Calculated properties

crystal, space group, case, method, result
BaSrMg2Bi4, I4mm, "Pb substituting for Bi (site 2 of 3), 1 in 20", r2SCAN, a-axis lattice constant 4.667 Å; c 24.60 Å; average distance from the dopant site to its 4 nearest neighbors 2.946 Å; relative change in volume per atom -0.079 %
Cd4MgZn3S2Te6, Cm, -, r2SCAN, direction-averaged hole mass m_h (harmonic mean) 0.307 m_e; mixing energy relative to Cd2Zn2STe3 and Cd2Mg2STe3 in the P3m1 structure -21.44 meV atom⁻¹